Computed values

clean Mo(110), As atom (bonded to 4 Mo of the surface) of reacted AsH3 (split into As (on Mo) and 3 × H (on Mo)), coverage 0.89 per nm² by r²SCAN+rVV10 (remark: other products may be lower) => shortest bond length As-Mo (to the surface) 2.49 Å, longest bond length As-Mo (to the surface) 2.86 Å, height above the adsorbate-free surface's top heavy atom 1.9 Å